According to r2SCAN meta-GGA, Zr6MoTe2 (#189) has a Curie temp. of 32 K, a magnetic ordering temperature in the mean-field approximation of 39 K, a θ_CW of 39 K and a bandwidth of spin-wave excitations of 28 meV.

At the r2SCAN+U level, Rb2NaNiF6 (#139) shows an in-plane electron effective mass m*_ab of 3.5 m_0.

According to r2SCAN meta-GGA, Sr2Ca3Ga2 (C2/m) has a Ga quadrupolar coupling constant C_Q (absolute value) of 25.0 MHz and a highest nuclear quadrupole resonance frequency of gallium of 14.1 MHz.

According to r2SCAN with HSE06 band edges, Ba2AlNbO6 (#225) (remark: only lower bounds) has a Fermi-level limit for hole doping measured upward from the top of the valence band of 1.74 eV and an n-type pinning energy below the conduction band minimum of 0.30 eV.

According to r2SCAN+rVV10, La2IrS (R-3m) has a V_zz(Ir) of -11.8 ×10²¹ V/m² and a (V_xx − V_yy)/V_zz at the Ir site of 0.00.

At the r2SCAN+rVV10 level, Sr(111) on Hf-ended HfB2(0001) (aluminium diboride structure) shows a metal–substrate work of adhesion W_a (not exceeding 2σ_metal) of 0.97 J/m².

At the r2SCAN + spin-orbit coupling level, Ca3FeN3 (#63) shows a magnetic anisotropy constant K of 0.089 MJ/m³ and a MAE of 0.059 meV per magnetic atom.

According to r2SCAN meta-GGA, Ir-193 Mossbauer data on Sc3Ni8Ir (#160) has an Ir quadrupole splitting of 0.04 mm/s, a V_zz(Ir) of 0.28 ×10²¹ V/m² and a (V_xx − V_yy)/V_zz at the Ir site of 0.00.